{"formula": "Hf3Mo3Sn2", "sg": "R32, no. 155", "xc": "SevenNet-l3i5 (machine-learned potential)", "bulk modulus B0 [GPa]": 146}
{"formula": "EuIn2Si2", "sg": "P4mm, no. 99", "case": "uniaxial strain ∥ [001]: -2.4%", "xc": "PET-OMat-S (machine-learned potential)", "atomic volume [A^3/atom]": 28.9}
{"formula": "KYS2", "sg": "R-3m, no. 166", "xc": "GGA-PBE", "modulus of rigidity (Hill average) [GPa]": 27.85, "Young's modulus (Voigt–Reuss–Hill average) [GPa]": 68.82, "stiffness matrix element C11 [GPa]": 90.67, "stiffness matrix element C12 [GPa]": 24.34, "stiffness matrix element C13 [GPa]": 22.50}
{"formula": "La2O2Se", "sg": "P-3m1, no. 164", "case": "(10-10) in-plane biaxial strain of +1%, no out-of-plane cell relaxation", "xc": "GGA-PBEsol", "static k value": 17.1}